Simulation summary

1. polar o-phase (Pca21) Hf<sub>0.5</sub>Zr<sub>0.5</sub>O<sub>2</sub> (011) film with 8 layers of metal ions and vacuum on both sides, P along c, Hf and Zr ordered on alternate planes, 1 NH substituted for as many O per 37 Å² on each face: r2SCAN+rVV10 (remark: not checked against measurements; includes the effect of the field from its faces' net charge; it may have no barrier to the lower form; only metastable) excess stress per face along the cell's 5.25 Å edge (positive if tensile) -1.92 N/m, excess stress per face perpendicular to the cell's 5.25 Å edge (positive if tensile) 2.48 N/m, magnitude of the shear excess stress per face along the cell's 5.25 Å edge 2.27 N/m